Computed values

- Mg3Sn2S3Te2 (space group R3m): PET-OMAD-S (machine-learned potential) volume 23.0 Å³ per atom
- NbWCu2Al4 (space group C222), C222 atomic arrangement: DFT-PBEsol bulk modulus 152 GPa
- SeO$_2$ (space group P4$_2$/mbc), uniaxial strain ∥ [100]: -3.6%: PBE0 calculated smallest direct gap 5.918 eV, median energy of the optical transitions 9.440 eV
- Sr$_2$CuNi$_3$P$_4$ (space group P$\bar{4}$m2): DFT-HSE06 calculated band gap 0.00 eV
- BaReF$_6$ (space group R$\bar{3}$): SevenNet-l3i5 (machine-learned potential) (remark: without LO-TO splitting) top optical phonon 586 cm⁻¹
- ZrCrIr$_6$ (space group P4/mmm): DFT-PBEsol net moment 0.07 μB per atom
- Ag$_5$Cu$_3$ (space group P2/m): HISS density of states within about 0.2 eV of the Fermi level 0.230 states/eV per atom
- SrCdW$_2$O$_8$ (space group I$\bar{4}$): PET-MAD-S 1.6 (machine-learned potential) lowest optical phonon at the zone centre (negative if imaginary) 76.06 cm⁻¹
- HfS$_2$ (space group Pa$\bar{3}$): DFT-r2SCAN (remark: doubtful: it includes the strain energy of another functional's geometry) energy of formation -1.56 eV per atom
- Bi$_2$Ir$_2$O$_7$ (space group Fd$\bar{3}$m): LAK reflectance at 589 nm 10.98 %, refractive index at 589 nm 1.970, extinction coefficient at 589 nm 0.178, refractive index at 193 nm 1.629, extinction coefficient at 193 nm 1.808
- ZrTiPd$_2$Si$_4$ (space group Pm), (001) biaxial strain, ε = -1.5%: PET-OMat-S (machine-learned potential) volume 15.6 Å³ per atom
- Ag2WBr6 (space group R-3): DFT (LDA) (remark: doubtful: a missing or small moment may come from starting with too little spin, or none) calculated band gap 0.00 eV
- Ti$_2$W$_2$Co$_2$NiPt (space group Cmmm): DFT (LDA) density of states within about 0.2 eV of the Fermi level 0.961 states/eV per atom
- BaLaCoRuO$_6$ (space group I$\bar{4}$): MACE-MPA-0 (machine-learned potential) (remark: without LO-TO splitting) top optical phonon 575 cm⁻¹
- CeFeSi$_2$ (space group Cmcm): DFT-HSE06 energy of formation -0.33 eV per atom
- UNi$_2$B$_2$C (space group I4/mmm), uniaxial strain ∥ [110]: +2.25%, transverse dimensions constant: DFT-PBEsol density of states within about 0.4 eV of the Fermi level 1.024 states/eV per atom, largest spin moment on one atom 1.119 μB, energy relative to the unstrained cell 6.886 meV/atom, uniaxial stress, positive in tension 9.050 GPa